| Crystal | Space group | Method | Result |
|---|---|---|---|
| Sr3Ni2Zn2P4 | P-3m1 | r2SCAN | ⟨q_Bader⟩(Sr) 1.40 e; ⟨q_Bader⟩(Ni) -0.21 e; ⟨q_Bader⟩(Zn) 0.62 e; ⟨q_Bader⟩(P) -1.26 e |
| Cs2Sn3Sb2S10 | P21/c | r2SCAN + spin-orbit coupling | valence-band spin-splitting energy 0.00 meV; VB spin-splitting coefficient α 0.00 eV Å; magnitude of the conduction-band spin splitting 0.00 meV; linear spin-splitting coefficient of the conduction band 0.00 eV Å |